DFT results

At the r²SCAN+rVV10 level, VCaSe3 (#62) shows a volume of 21.7 Å3/atom.
According to GGA-PBEsol, Ni3PtCo2Fe4 (#38) has a magnetic moment of 1.57 μB/atom.